Simulation summary

S in P3221, at 1.5 GPa
functional: GW (G₀W₀@PBE)
calculated band gap: 3.20 eV
measured: S (Fddd) at ambient pressure: band gap 2.5 eV

Ti3Nb2Cr2 in C2/m, on the lattice of Ti3Nb2Mo2
functional: DFT-HSE06
calculated band gap: 0.00 eV